DFT results

Ta2N (ditantalum nitride) in P-3m1, No. 164, chlorine atoms randomly occupying nitrogen lattice sites, 12.1 defects per 100 lattice sites, i.e. 36% of the N sublattice, static lattice, directionally averaged
functional: LDA + Kubo-Greenwood on PBEsol geometries
remark: not checked against measurements; the lattice partly rebuilt itself on relaxing; a cell changed shape, which a film might not allow; not fully relaxed
electrical resistivity in the T → 0 limit: 157 μΩ-cm
residual resistivity per unit defect concentration: 13 μΩ cm per % of sites

Mo (molybdenum) in Im-3m, No. 229, oxygen atoms inserted at random interstitial positions, 6.0 defects per 100 lattice sites, static lattice, directionally averaged
functional: r2SCAN + Kubo-Greenwood on PBEsol geometries
remark: not checked against measurements; not fully relaxed
electrical resistivity in the T → 0 limit: 44.6 μΩ-cm
residual resistivity per unit defect concentration: 7.4 μΩ cm per % of sites

RuSi (ruthenium monosilicide) in Pm-3m, No. 221, oxygen atoms inserted at random interstitial positions, 6.1 defects per 100 lattice sites, static lattice, directionally averaged
functional: PBEsol + Kubo-Greenwood
remark: not checked against measurements
electrical resistivity in the T → 0 limit: 154 μΩ-cm
residual resistivity per unit defect concentration: 25 μΩ cm per % of sites

IrSi in Pnma, randomly placed Si atoms on Ir sites, 6.0 per 100 lattice sites, or 12% of the Ir sites, atoms at rest, averaged over directions
functional: r2SCAN + Kubo-Greenwood on PBEsol geometries
remark: not checked against measurements; part may come from the host's own distortion; a cell changed shape, which a film might not allow
electrical resistivity in the T → 0 limit: 265 μΩ-cm
residual resistivity per unit defect concentration: 44 μΩ cm per % of sites